Computed values

V4NiCoSe8 (P-1) by r2SCAN -> energy of mixing from NiV2Se4 and CoV2Se4 in the C2/m structure -0.456 meV/atom